Calculated properties

1. reaction Mo(PhMe)2* + O* → Mo(cyclo[C(CH2)CHCHCHCHCH])(PhMe)* + OH* on Mo(110): optB88-vdW//rev-vdW-DF2 (remark: the same calculation in rev-vdW-DF2 missed its lab check) activation barrier from the separately adsorbed reactants 1.31 eV
2. reaction Ru(C6H6)(chd)* + O* → Ru(cyclo[CH2CHCHCHCHCH])(C6H6)* + OH* on Ru(0001) precovered with 7.5 O per nm², 1.59 nm² cell, chd: 1,3-cyclohexadiene: optB88-vdW//rev-vdW-DF2 (remark: the same calculation in rev-vdW-DF2 missed its lab check on clean surfaces' barriers) activation barrier from the separately adsorbed reactants 1.25 eV
3. reaction CoCp(CO)2* + H* → Co(CO)2* + CpH* on Si-terminated CoSi2(111): r2SCAN+rVV10//rev-vdW-DF2 (remark: the same calculation in rev-vdW-DF2 missed its lab check; DFT didn't follow the whole path) activation barrier from the separately adsorbed reactants 1.57 eV
4. elementary step CH<sub>3</sub>CNCH* + O* → CH<sub>2</sub>CNCH* + OH* on Ir(111): r2SCAN+rVV10//rev-vdW-DF2 (remark: the same calculation in rev-vdW-DF2 missed its lab check) activation barrier from the separately adsorbed reactants 1.15 eV
5. reaction 2 NH2* → NH3* + NH* on N-terminated ε-TaN(10-11): RPBE//rev-vdW-DF2 activation barrier from the separately adsorbed reactants 1.37 eV
6. reaction Rh(hfac)(CO)2* + O* → Rh(CF3C(O)CC(CF3)O)(CO)2* + OH* on Rh(111), hfac: hexafluoroacetylacetonate: RPBE//rev-vdW-DF2 activation barrier from the separately adsorbed reactants 1.77 eV
7. acac_ad + H<sub>2</sub>O_ad → Hacac_ad + OH_ad on the (0001) surface of Co, Hacac: acetylacetone (enol), acac: acetylacetonate: rev-vdW-DF2 (remark: this method missed its lab check) activation barrier from the separately adsorbed reactants 0.30 eV
8. the reaction WO2Cl2* + B* → WO2Cl* + BCl* on W(110): r2SCAN+rVV10//rev-vdW-DF2 (remark: the same calculation in rev-vdW-DF2 missed its lab check; a pose with a barely broken bond is lower) activation barrier from the separately adsorbed reactants 0.62 eV
9. the reaction MoI2* + H* → MoI* + HI* on Si-terminated hexagonal MoSi2(10-11): RPBE//rev-vdW-DF2 (remark: the saddle is only one stage's, and another may be higher; DFT didn't follow the whole path) activation barrier from the separately adsorbed reactants 1.45 eV
10. the reaction Pt(MeCp)(CH3)3* + H* → Pt(CH3)3* + MeCpH* on Si-terminated PtSi(011) (axes b < a < c), MeCpH: 1-methylcyclopentadiene: optB88-vdW//rev-vdW-DF2 (remark: the same calculation in rev-vdW-DF2 missed its lab check; the saddle is only one stage's, and another may be higher; a much lower path may exist; DFT didn't follow the whole path) activation barrier from the separately adsorbed reactants 1.54 eV
11. reaction Ti(N(CH3)2)3(Cp)* + H* → Ti(N(CH3)2)2(Cp)* + HN(CH3)2* on Al-terminated Al3Ti(110): optB88-vdW//rev-vdW-DF2 (remark: the same calculation in rev-vdW-DF2 missed its lab check; a lower path, on which other bonds change too, may exist; only an estimate, as no saddle converged) activation barrier from the separately adsorbed reactants 1.36 eV